Calculated properties

According to rVV10, a (10-10) slab of intermetallic CaBi (≈13 Å thick, Ca → Ba substitution at the outermost Ca sites) (remark: doubtful) has a WF of 1.90 eV.